HSE06 on r²SCAN geometries gives an O atom (bonded to 2 Ga and 1 Zn; 3.45 Å from the defect) at interstitial H (charge +1; as a hydroxyl; nearest metals Zn at 2.5 Å, Ga at 2.5 Å, Zn at 2.6 Å, Zn at 2.9 Å and Zn at 3.1 Å) in amorphous Ga-Zn oxide (Ga:Zn = 1:2) (remark: such values missed their lab check; a learned potential made the glass) a ¹⁷O NMR quadrupolar coupling parameter C_Q of 5.18 MHz. HSE06 on r²SCAN geometries predicts that an O atom (bonded to 1 In and 3 Zn; 3.46 Å from the defect) at interstitial H (charge +1; as a hydroxyl; nearest metals Zn at 2.4 Å, Zn at 2.5 Å, Zn at 2.5 Å, In at 2.6 Å and Zn at 2.6 Å) in amorphous In-Zn oxide (In:Zn = 1:2) (remark: such values missed their lab check; a learned potential made the glass) has a ¹⁷O NMR quadrupolar coupling parameter C_Q of -2.43 MHz. LAK on r²SCAN geometries predicts that an O atom (bonded to 2 Ga and 2 Zn; to 1 Ga and 2 Zn without the defect; 2.74 Å from the defect) at interstitial H (charge -1; as a hydroxyl; nearest metals Ga at 2.4 Å, Zn at 2.5 Å, Zn at 2.5 Å, Ga at 2.8 Å and Ga at 3.0 Å) in a-Ga-Zn-O (cation ratio Ga:Zn = 1:1) (remark: such values missed their lab check; a learned potential made the glass; metals trap two of the electrons) has a ¹⁷O NMR quadrupolar coupling parameter C_Q of -2.93 MHz. HSE06 on r²SCAN geometries predicts that an O atom (bonded to 3 Ga; 2.66 Å from the defect) at an O vacancy holding two H (charge +2; as one H on metal and a hydroxyl; the missing O was bonded to 2 Ga and 1 Zn; nearest metals Ga at 1.8 Å, Ga at 2.1 Å, Zn at 2.5 Å, Ga at 2.9 Å and Ga at 3.1 Å) in a-Ga-Zn-O (cation ratio Ga:Zn = 5:1) (remark: such values missed their lab check; a learned potential made the glass) has a ¹⁷O NMR quadrupolar coupling parameter C_Q of 5.60 MHz. HSE06 on r²SCAN geometries predicts that an O atom (bonded to 2 In and 2 Ga at 1.84 to 2.43 Å) in amorphous In-Ga oxide (In:Ga = 3:1) (defect-free, quenched sample 7) (remark: such values missed their lab check; a learned potential made the glass) has a ¹⁷O NMR quadrupolar coupling parameter C_Q of -3.81 MHz. HSE06 on r²SCAN geometries predicts that an O atom (bonded to 2 In and 2 Zn at 1.89 to 2.19 Å) in a-In–Ga–Zn–O with cation ratio In:Ga:Zn = 3:1:1 (defect-free, quenched sample 7) (remark: such values missed their lab check; a learned potential made the glass) has a ¹⁷O NMR quadrupolar coupling parameter C_Q of -1.60 MHz. DFT-r2SCAN gives an O atom (bonded to 2 In and 2 Zn at 1.99 to 2.25 Å) in a-In-Zn-O (cation ratio In:Zn = 2:1) (defect-free, quenched sample 8) (remark: such values missed their lab check; a learned potential made the glass) a ¹⁷O NMR quadrupolar coupling parameter C_Q of 4.54 MHz and a quadrupole asymmetry parameter η of 0.34. DFT-r2SCAN gives an O atom (bonded to 3 In and 1 Ga; 3.67 Å from the defect) at two interstitial H from a split H2 (charge 0; as one H on metal and a hydroxyl; the metals nearest to either H are In at 1.7 Å, Ga at 2.5 Å, In at 2.7 Å, In at 2.8 Å and In at 3.0 Å) in a-In-Ga-O (cation ratio In:Ga = 2:1) (remark: such values missed their lab check; a learned potential made the glass) a ¹⁷O NMR quadrupolar coupling parameter C_Q of 2.03 MHz and a quadrupole asymmetry parameter η of 0.78. LAK on r²SCAN geometries gives an O atom (bonded to 1 In and 2 Ga; 3.56 Å from the defect) at an O vacancy holding two H (charge +2; as one H on metal and a hydroxyl; the missing O was bonded to 2 In and 1 Ga; nearest metals Ga at 1.9 Å, In at 2.3 Å, In at 2.4 Å, In at 3.4 Å and Ga at 3.5 Å) in a-In-Ga-O (cation ratio In:Ga = 1:2) (remark: such values missed their lab check; a learned potential made the glass; includes a lasting rearrangement of the glass) a ¹⁷O NMR quadrupolar coupling parameter C_Q of 5.09 MHz. LAK on r²SCAN geometries predicts that an O atom (bonded to 3 Ga; 2.88 Å from the defect) at an O vacancy holding two H (charge +2; as one H on metal and a hydroxyl; the missing O was bonded to 3 Ga; nearest metals Ga at 1.8 Å, Ga at 1.8 Å, Ga at 2.3 Å, Ga at 2.9 Å and Ga at 3.3 Å) in am-Ga2O3 (remark: such values missed their lab check; a learned potential made the glass) has a ¹⁷O NMR quadrupolar coupling parameter C_Q of 5.81 MHz. LAK on r²SCAN geometries gives an O atom (bonded to 2 Ga and 2 Zn; 3.01 Å from the defect) at an O vacancy holding one H (charge -1; as H on metal; the missing O was bonded to 2 Ga and 1 Zn; nearest metals Ga at 1.5 Å, Ga at 1.6 Å, Zn at 2.0 Å, Ga at 3.5 Å and Zn at 3.5 Å) in a-In–Ga–Zn–O with cation ratio In:Ga:Zn = 1:3:2 (remark: such values missed their lab check; a learned potential made the glass; metals trap two of the electrons, and in HSE06 such forms are almost never as stable as charge +1) a ¹⁷O NMR quadrupolar coupling parameter C_Q of -2.23 MHz. HSE06 on r²SCAN geometries predicts that an O atom (bonded to 2 In and 2 Zn; 3.60 Å from the defect) at an O vacancy (charge +2; the missing O was bonded to 3 In and 1 Zn; nearest metals Zn at 2.1 Å, In at 2.2 Å, In at 2.4 Å, In at 2.6 Å and In at 3.5 Å) in a-In–Ga–Zn–O with cation ratio In:Ga:Zn = 2:1:3 (remark: such values missed their lab check; a learned potential made the glass; includes a lasting rearrangement of the glass; the sign means little, as η is near 1) has a ¹⁷O NMR quadrupolar coupling parameter C_Q of -2.85 MHz. DFT-r2SCAN predicts that an O atom (bonded to 2 Ga and 1 Zn; 2.64 Å from the defect) at an O vacancy holding two H (charge 0; as two H on metals; the missing O was bonded to 3 Ga; nearest metals Ga at 1.8 Å, Ga at 2.1 Å, Ga at 2.2 Å, Zn at 3.4 Å and Ga at 3.5 Å) in a-Ga-Zn-O (cation ratio Ga:Zn = 2:1) (remark: such values missed their lab check; a learned potential made the glass) has a ¹⁷O NMR quadrupolar coupling parameter C_Q of -5.22 MHz and a quadrupole asymmetry parameter η of 0.79. HSE06 on r²SCAN geometries predicts that an O atom (bonded to 2 In, 1 Ga and 1 Zn; 3.09 Å from the defect) at an O vacancy holding two H (charge 0; as two H on metals; the missing O was bonded to 1 In, 1 Ga and 1 Zn; nearest metals Zn at 2.1 Å, Ga at 2.2 Å, In at 2.6 Å, Ga at 2.8 Å and Zn at 3.1 Å) in a-In–Ga–Zn–O with cation ratio In:Ga:Zn = 1:4:1 (remark: such values missed their lab check; a learned potential made the glass) has a ¹⁷O NMR quadrupolar coupling parameter C_Q of 3.51 MHz. HSE06 on r²SCAN geometries predicts that an O atom (bonded to 2 In and 2 Zn at 1.99 to 2.27 Å) in amorphous In-Ga-Zn oxide (In:Ga:Zn = 5:1:6) (defect-free, quenched sample 6) (remark: such values missed their lab check; a learned potential made the glass) has a ¹⁷O NMR quadrupolar coupling parameter C_Q of 4.71 MHz. HSE06 on r²SCAN geometries predicts that an O atom (bonded to 1 In and 2 Ga at 1.84 to 2.24 Å) in a-In-Ga-O (cation ratio In:Ga = 1:5) (defect-free, quenched sample 3) (remark: such values missed their lab check; a learned potential made the glass) has a ¹⁷O NMR quadrupolar coupling parameter C_Q of 5.48 MHz. HSE06 on r²SCAN geometries predicts that an O atom (bonded to 1 In, 1 Ga and 1 Zn; 2.50 Å from the defect) at an O vacancy (charge +2; the missing O was bonded to 1 In, 1 Ga and 1 Zn; nearest metals In at 2.1 Å, Ga at 2.4 Å, Zn at 2.7 Å, Ga at 3.6 Å and Ga at 3.7 Å) in a-InGaZnO4 (cooling rate 3 K/ps) (remark: such values missed their lab check; a learned potential made the glass; includes a lasting rearrangement of the glass) has a ¹⁷O NMR quadrupolar coupling parameter C_Q of 5.36 MHz. HSE06 on r²SCAN geometries predicts that an O atom (neighbours Ga at 1.81 Å (which has 4 O), Ga at 1.92 Å (5 O), In at 2.22 Å (5 O); 3.31 Å from the defect) at an O vacancy holding one H (charge -1; as H on metal; the missing O was bonded to 3 In and 1 Ga; nearest metals Ga at 1.5 Å, In at 2.4 Å, In at 2.4 Å, In at 2.5 Å and Ga at 3.6 Å) in a-In-Ga-O (cation ratio In:Ga = 1:1) (remark: such values missed their lab check; a learned potential made the glass; it may ionize in a larger cell; metals trap two of the electrons, and in HSE06 such forms are almost never as stable as charge +1; the sign means little, as η is near 1) has a ¹⁷O NMR quadrupolar coupling parameter C_Q of -5.59 MHz and a quadrupole asymmetry parameter η of 0.98. DFT-r2SCAN predicts that an O atom (bonded to 1 In and 2 Zn; to 2 In and 2 Zn without the defect; 3.46 Å from the defect) at an O vacancy (charge +2; the missing O was bonded to 4 In; nearest metals In at 2.0 Å, In at 2.3 Å, In at 2.5 Å, In at 2.6 Å and In at 3.1 Å) in a-In–Ga–Zn–O with cation ratio In:Ga:Zn = 4:1:1 (remark: such values missed their lab check; a learned potential made the glass; includes a lasting rearrangement of the glass) has a ¹⁷O NMR quadrupolar coupling parameter C_Q of 4.80 MHz and a quadrupole asymmetry parameter η of 0.48. DFT-r2SCAN predicts that an O atom (bonded to 3 In at 2.09 to 2.11 Å) in a-In–Ga–Zn–O with cation ratio In:Ga:Zn = 10:1:1 (defect-free, quenched sample 5) (remark: such values missed their lab check; a learned potential made the glass) has a ¹⁷O NMR quadrupolar coupling parameter C_Q of 5.18 MHz and a quadrupole asymmetry parameter η of 0.88. LAK on r²SCAN geometries predicts that an O atom (neighbours Ga at 1.84 Å (which has 4 O), Zn at 1.87 Å (4 O), Ga at 1.95 Å (3 O); 3.39 Å from the defect) at an O vacancy holding one H (charge -1; as H on metal; the missing O was bonded to 1 Ga and 3 Zn; nearest metals Zn at 1.9 Å, Zn at 2.0 Å, Ga at 2.1 Å, Zn at 2.7 Å and Ga at 2.8 Å) in amorphous In-Ga-Zn oxide (In:Ga:Zn = 1:3:6) (remark: such values missed their lab check; a learned potential made the glass; metals trap two of the electrons, and in HSE06 such forms are almost never as stable as charge +1) has a ¹⁷O NMR quadrupolar coupling parameter C_Q of 4.52 MHz and a quadrupole asymmetry parameter η of 0.41. LAK on r²SCAN geometries gives an O atom (of a hydroxyl; neighbours Zn at 2.06 Å (which has 4 O), In at 2.17 Å (6 O), In at 2.36 Å (4 O); H at 0.993 Å; 0.99 Å from the defect) at interstitial H (charge -1; as a hydroxyl; nearest metals In at 2.6 Å, Zn at 2.6 Å, Zn at 2.6 Å, In at 2.7 Å and In at 2.8 Å) in a-In–Ga–Zn–O with cation ratio In:Ga:Zn = 2:1:2 (remark: such values missed their lab check; a learned potential made the glass; it may ionize in a larger cell; metals trap two of the electrons, and in HSE06 such forms are almost never as stable as charge +1) a ¹⁷O NMR quadrupolar coupling parameter C_Q of -4.94 MHz and a quadrupole asymmetry parameter η of 0.58. HSE06 on r²SCAN geometries gives an O atom (bonded to 2 In and 2 Zn at 1.96 to 2.26 Å) in a-In-Zn-O (cation ratio In:Zn = 1:3) (defect-free, quenched sample 5) (remark: such values missed their lab check; a learned potential made the glass; the sign means little, as η is near 1) a ¹⁷O NMR quadrupolar coupling parameter C_Q of -2.79 MHz. HSE06 on r²SCAN geometries predicts that an O atom (bonded to 4 In; 3.07 Å from the defect) at an O vacancy with one H 3.3 Å away (charge -1; as H on metal; the missing O was bonded to 3 In; the metals nearest to the vacant site are In at 1.4 Å, In at 1.9 Å, In at 2.3 Å, In at 3.1 Å and In at 3.8 Å) in am-In2O3 (remark: such values missed their lab check; a learned potential made the glass; metals trap two of the electrons, and in HSE06 such forms are almost never as stable as charge +1) has a ¹⁷O NMR quadrupolar coupling parameter C_Q of 2.96 MHz. LAK on r²SCAN geometries gives an O atom (bonded to 3 In and 1 Zn; 3.85 Å from the defect) at an O vacancy holding one H (charge +1; as H on metal; the missing O was bonded to 3 In; nearest metals In at 1.9 Å, In at 2.0 Å, In at 2.1 Å, Zn at 3.5 Å and In at 3.5 Å) in a-In-Zn-O (cation ratio In:Zn = 5:1) (remark: such values missed their lab check; a learned potential made the glass) a ¹⁷O NMR quadrupolar coupling parameter C_Q of -2.14 MHz. LAK on r²SCAN geometries gives an O atom (bonded to 2 In and 1 Ga; 3.94 Å from the defect) at interstitial H (charge -1; as H on metal; nearest metals In at 1.9 Å, In at 1.9 Å, In at 2.8 Å, Ga at 3.0 Å and Ga at 3.1 Å) in a-In–Ga–Zn–O with cation ratio In:Ga:Zn = 2:3:1 (remark: such values missed their lab check; a learned potential made the glass; usually not the lowest form at this charge; includes a lasting rearrangement of the glass) a ¹⁷O NMR quadrupolar coupling parameter C_Q of 3.38 MHz. HSE06 on r²SCAN geometries predicts that an O atom (bonded to 3 In and 1 Zn; 2.79 Å from the defect) at an O vacancy with one H 3.4 Å away (charge -1; as H on metal; the missing O was bonded to 1 In, 1 Ga and 2 Zn; the metals nearest to the vacant site are In at 1.4 Å, In at 2.1 Å, In at 2.1 Å, Zn at 3.0 Å and Ga at 3.4 Å) in a-In–Ga–Zn–O with cation ratio In:Ga:Zn = 4:2:3 (remark: such values missed their lab check; a learned potential made the glass; metals trap two of the electrons, and in HSE06 such forms are almost never as stable as charge +1) has a ¹⁷O NMR quadrupolar coupling parameter C_Q of 4.04 MHz. DFT-r2SCAN predicts that an O atom (bonded to 1 In, 1 Ga and 1 Zn; 2.87 Å from the defect) at interstitial H (charge +1; as a hydroxyl; nearest metals Zn at 2.5 Å, In at 2.6 Å, Zn at 2.7 Å, Ga at 2.9 Å and Zn at 2.9 Å) in a-In–Ga–Zn–O with cation ratio In:Ga:Zn = 2:1:1 (remark: such values missed their lab check; a learned potential made the glass; includes a lasting rearrangement of the glass) has a ¹⁷O NMR quadrupolar coupling parameter C_Q of 4.27 MHz and a quadrupole asymmetry parameter η of 0.85. LAK on r²SCAN geometries predicts that an O atom (bonded to 1 In and 3 Zn; to 2 In and 2 Zn without the defect; 2.61 Å from the defect) at interstitial H (charge -1; as H on metal; nearest metals In at 1.8 Å, Zn at 2.7 Å, In at 2.8 Å, Zn at 2.9 Å and Zn at 2.9 Å) in a-In-Zn-O (cation ratio In:Zn = 1:5) (remark: such values missed their lab check; a learned potential made the glass; usually not the lowest form at this charge; includes a lasting rearrangement of the glass) has a ¹⁷O NMR quadrupolar coupling parameter C_Q of -3.31 MHz. HSE06 on r²SCAN geometries predicts that an O atom (bonded to 4 Zn at 1.88 to 2.05 Å) in a-Ga-Zn-O (cation ratio Ga:Zn = 1:5) (defect-free, quenched sample 5) (remark: such values missed their lab check; a learned potential made the glass) has a ¹⁷O NMR quadrupolar coupling parameter C_Q of 2.75 MHz. LAK on r²SCAN geometries gives an O atom (neighbours Ga at 1.91 Å (which has 5 O), Zn at 1.97 Å (4 O), Ga at 1.98 Å (4 O), In at 2.23 Å (6 O); 2.34 Å from the defect) at an O vacancy (charge 0; the missing O was bonded to 1 In, 2 Ga and 1 Zn; nearest metals In at 1.6 Å, Ga at 1.6 Å, Ga at 2.7 Å, Zn at 3.1 Å and Ga at 3.2 Å) in a-In–Ga–Zn–O with cation ratio In:Ga:Zn = 3:2:1 (remark: such values missed their lab check; a learned potential made the glass; the structure isn't a minimum in HSE06; the sign means little, as η is near 1) a ¹⁷O NMR quadrupolar coupling parameter C_Q of -2.15 MHz and a quadrupole asymmetry parameter η of 0.80. HSE06 on r²SCAN geometries predicts that an O atom (bonded to 2 In, 1 Ga and 1 Zn; to 1 In, 1 Ga and 1 Zn without the defect; 3.81 Å from the defect) at interstitial H (charge +1; as a hydroxyl; nearest metals Ga at 2.3 Å, In at 2.7 Å, In at 2.7 Å, In at 2.9 Å and In at 2.9 Å) in a-In–Ga–Zn–O with cation ratio In:Ga:Zn = 3:1:2 (remark: such values missed their lab check; a learned potential made the glass; includes a lasting rearrangement of the glass) has a ¹⁷O NMR quadrupolar coupling parameter C_Q of -3.20 MHz.